Crystal & Space group & System & Method & Remark & Top optical phonon [cm-1] \\
\hline
TaCoNiCu & Pmmm & on the lattice of TaRuNiCu & DFT (r2SCAN) & without LO-TO splitting & 207 \\
VTiGe & I4/mmm & +0.5% uniaxial strain parallel to [100] & MACE-MPA-0 (machine-learned potential) & without LO-TO splitting & 273 \\
Pb$_5$CuY & P4/mmm & - & PET-OMat-S (machine-learned potential) & without LO-TO splitting & 108 \\
Cr$_2$Ti & Fd$\bar{3}$m & (001) biaxial strain, ε = +1.5% & hybrid DFT (HSE06) & without LO-TO splitting & 399 \\
CoCu2 & C2/m & on the lattice of IrCu2 & DFT (r2SCAN) & without LO-TO splitting & 232 \\
CuCsSe & Cmcm & -1.2% uniaxial strain parallel to [100] & DFT (r2SCAN) & without LO-TO splitting & 331 \\
CdHgBeTe$_3$ & Imm2 & - & revPBE0 & without LO-TO splitting & 430 \\
PtIrCe & Imma & - & DFT (PBEsol) & without LO-TO splitting & 235 \\